Crystal	Functional	Remark	Activation barrier from the separately adsorbed reactants [eV]
the reaction H2* + O* → OH* + H* on Mo(111)	rev-vdW-DF2	this method missed its lab check	0.48
the reaction CH3N(CH2)CH3* + O* → CH3N(CH)CH3* + OH* on Ru(0001)	RPBE//rev-vdW-DF2	-	1.47